At the r2SCAN level, W6NbTa [Cmmm] (remark: doubtful) shows a mean density of states in a window of roughly ±0.2 eV centred on EF of 0.298 states/eV per atom. At the LDA+SOC level, InRuMg [Amm2] (-2.4% biaxial strain in the (001) plane) (remark: doubtful: the average over energy may be far from the value at the Fermi level itself, and can even change the other way) shows a mean density of states in a window of roughly ±0.2 eV centred on EF of 0.466 states/eV per atom. According to r2SCAN, HfNi2Si2 [I4/mmm] (-1% uniaxial strain along [110]) has a mean density of states in a window of roughly ±0.2 eV centred on EF of 0.501 states/eV per atom, an E(ε) − E(0) of 0.932 meV atom⁻¹ and a σ (uniaxial, tension positive) of -2.182 GPa. At the r2SCAN level, HfZrFe7 [Cm] shows a mean density of states in a window of roughly ±0.2 eV centred on EF of 0.528 states/eV per atom, a degree of spin polarisation around EF of -9.47 % and a largest atomic spin magnetic moment of 2.545 μB. At the r2SCAN level, Zn4Co3 [R-3m] (on the lattice of Ir3Zn4) (remark: doubtful: a control may not isolate what it is meant to, or may not be quite as described) shows a mean density of states in a window of roughly ±0.2 eV centred on EF of 0.648 states/eV per atom, a degree of spin polarisation around EF of -52.19 %, an elastic constant C11 of 90.55 GPa, an elastic constant C12 of 55.00 GPa, an elastic constant C13 of 2.09 GPa and an elastic constant C33 of 108.2 GPa. According to LDA, Ru3W [Pm-3m] has a mean density of states in a window of roughly ±0.2 eV centred on EF of 0.853 states/eV per atom and a mean Fermi velocity ⟨vF⟩ of 5.165 10⁵ m/s. According to r2SCAN+D3(BJ)-ATM+SOC, W5Al2 [R-3m] has a mean density of states in a window of roughly ±0.2 eV centred on EF of 0.690 states/eV per atom. At the vdW-DF2 level, Cu5AgP [P4/mmm] (+2.4% biaxial strain in the (100) plane, other dimensions held) shows a mean density of states in a window of roughly ±0.2 eV centred on EF of 0.367 states/eV per atom, an E(ε) − E(0) of 9.123 meV atom⁻¹ and an average in-plane stress (tensile positive) of 3.749 GPa. According to optB88-vdW, IrRu5W2 [Amm2] has a mean density of states in a window of roughly ±0.2 eV centred on EF of 0.889 states/eV per atom. At the mBEEF level, Fe2Si [P-62m] shows a mean density of states in a window of roughly ±0.2 eV centred on EF of 0.408 states/eV per atom, a degree of spin polarisation around EF of -62.11 % and a largest atomic spin magnetic moment of 2.492 μB. According to HSE06, FeCeSi2 [Cmcm] (remark: doubtful: the k-mesh, or the interpolation on it, may be too coarse) has a mean density of states in a window of roughly ±0.2 eV centred on EF of 0.654 states/eV per atom. According to WC, AlRhIrMg [F-43m] (+1% biaxial strain in the (001) plane) has a mean density of states in a window of roughly ±0.2 eV centred on EF of 0.269 states/eV per atom and a mean Fermi velocity ⟨vF⟩ of 9.222 10⁵ m/s. At the HSE06 level, Ag3Ti5 [P4/mmm] shows a mean density of states in a window of roughly ±0.2 eV centred on EF of 0.446 states/eV per atom and a degree of spin polarisation around EF of -12.77 %. At the r2SCAN level, In2NiYb [Cmcm] (-2% uniaxial strain along [010]) shows a mean density of states in a window of roughly ±0.2 eV centred on EF of 2.240 states/eV per atom, an E(ε) − E(0) of 1.760 meV atom⁻¹ and a σ (uniaxial, tension positive) of -1.557 GPa. According to PBEsol, Ni3Sr4P [Pmm2] has a mean density of states in a window of roughly ±0.2 eV centred on EF of 0.562 states/eV per atom. According to OFR2, FeRu2Ti3 [P4/mmm] (at 3 GPa) has a mean density of states in a window of roughly ±0.2 eV centred on EF of 0.266 states/eV per atom. At the rVV10 level, AuSnBi [I4mm] shows a mean density of states in a window of roughly ±0.2 eV centred on EF of 0.391 states/eV per atom and a mean Fermi velocity ⟨vF⟩ of 8.741 10⁵ m/s. At the OFR2 level, orthorhombic CuSrO2 (+2% uniaxial strain along [010]) shows a mean density of states in a window of roughly ±0.2 eV centred on EF of 0.575 states/eV per atom, a degree of spin polarisation around EF of -13.65 % and a largest atomic spin magnetic moment of 0.377 μB. At the WC level, AlCuAgPt [Pmmm] (+0.75% shear strain between [010] and [100]) shows a mean density of states in a window of roughly ±0.2 eV centred on EF of 0.377 states/eV per atom and a mean Fermi velocity ⟨vF⟩ of 6.993 10⁵ m/s. According to LDA, SnLi2STe2 [P3m1] has a mean density of states in a window of roughly ±0.2 eV centred on EF of 0.510 states/eV per atom. According to PBEsol+SOC, SnCoSm [P4/nmm] has a mean density of states in a window of roughly ±0.2 eV centred on EF of 3.880 states/eV per atom, a largest atomic spin magnetic moment of 5.401 μB and a magnitude of the largest atomic orbital magnetic moment of 2.124 μB. According to PBEsol, PbPdY2 [P2_1/m] has a mean density of states in a window of roughly ±0.2 eV centred on EF of 0.400 states/eV per atom. According to HSE06, Al3InN2As2 [R3m] has a mean density of states in a window of roughly ±0.2 eV centred on EF of 0.043 states/eV per atom. At the r2SCAN level, Pt7Mn [Cmmm] (+0.75% biaxial strain in the (001) plane) shows a mean density of states in a window of roughly ±0.2 eV centred on EF of 1.010 states/eV per atom, a degree of spin polarisation around EF of 13.10 % and a largest atomic spin magnetic moment of 3.934 μB. At the PBEsol level, In2CuCoNi2 [P3m1] (+3% biaxial strain in the (0001) plane, other dimensions held) shows a mean density of states in a window of roughly ±0.2 eV centred on EF of 0.700 states/eV per atom, a degree of spin polarisation around EF of -16.76 %, a largest atomic spin magnetic moment of 0.845 μB and an average in-plane stress (tensile positive) of 9.539 GPa. According to HLE17, BiY2O2 [I4/mmm] has a mean density of states in a window of roughly ±0.2 eV centred on EF of 0.134 states/eV per atom. According to PBEsol, CuBaSO [Pmmm] (+1.5% uniaxial strain along [001], other dimensions held) has a mean density of states in a window of roughly ±0.2 eV centred on EF of 0.428 states/eV per atom and a mean Fermi velocity ⟨vF⟩ of 4.238 10⁵ m/s. According to AM05, Al3Rh2 [P-3m1] has a mean density of states in a window of roughly ±0.2 eV centred on EF of 0.571 states/eV per atom. At the TASK level, Mn4FeAl2O [P-3m1] shows a mean density of states in a window of roughly ±0.2 eV centred on EF of 0.476 states/eV per atom, a degree of spin polarisation around EF of -22.90 % and a largest atomic spin magnetic moment of 3.675 μB. According to BEEF-vdW, ScFe2O [I4_1/amd] (on the lattice of Fe2InO) has a mean density of states in a window of roughly ±0.2 eV centred on EF of 1.050 states/eV per atom and a largest atomic spin magnetic moment of 2.154 μB. At the r2SCAN+rVV10 level, Mo3B2 [P4/mbm] shows a mean density of states in a window of roughly ±0.2 eV centred on EF of 0.462 states/eV per atom. At the r2SCAN level, AlZn4Au5 [P4/mmm] (on the lattice of Pd5Zn4Al) shows a mean density of states in a window of roughly ±0.2 eV centred on EF of 0.210 states/eV per atom.